At the optB88-vdW level, the (010) surface of Hf2ZrIn3 [Cmmm] (19.7 Å film) (remark: doubtful: it includes the strain energy of another functional's geometry) shows a surface energy of 1.4 J/m².
At the r2SCAN level, a vanadium substitutional on Zr (next to 12 Al, 3 Y and 1 Zr) in Al8Zr3Y [P3m1] (substituted fraction x = 1/9) shows a substitution energy of 1.3 eV.
At the r2SCAN level, D019 Co3Pt [P63/mmc] shows a density of states within about 0.4 eV of the Fermi level of 0.638 states/eV per atom, a spin polarisation near the Fermi level of -59.75 % and a largest spin moment on one atom of 2.023 μB.
At the HSE06 level, Zn4Ti3Hf [P4/mmm] shows a calculated gap between filled and empty levels of 0.000 eV.